First-principles data

At the PBE level, orthorhombic TaW2O8 (Amm2, No. 38) (under uniaxial strain of +1.6% in the [010] direction, other dimensions fixed) shows a DOS within ~0.4 eV of EF of 0.193 states/eV per atom. According to PET-MAD-S 1.6+D3(BJ) (machine-learned potential), marcasite-type RuSb2 (-1.2% equibiaxial strain in (001)) has a lowest zone-center optical phonon frequency (negative if imaginary) of 94.24 1/cm. According to PET-OMat-S (machine-learned potential), 15R-SiC has a formation energy from the elements of -0.26 eV per atom. Experimentally, it has a formation enthalpy of -65.6 kJ/mol, or -0.34 eV/atom (15R, 298 K). At the HSE06@PBE level, InAl2GaPAs3 (Pm) (+1.5% biaxial strain in the (001) plane, other dimensions held) shows a calculated min. direct gap of 1.675 eV.